| formula | system | theory | remark | transition-state energy, E$_{TS}$, with the bare neutral site and H$_2$O in the gas phase as the energy zero [eV] |
|---|---|---|---|---|
| V_O near the SiO$_2$/4H-SiC interface, polar (0001) and (000-1) faces | 3.1 Å into the amorphous SiO2 from interface 1, the Si face, (0001), of 4H-SiC against SiO2, total charge 0, reaction: Si-Si + H2O → Si-OH + H-Si | HISS | one path at one site in one model; a route with other bond changes is lower; not checked against measurements | 3.36 |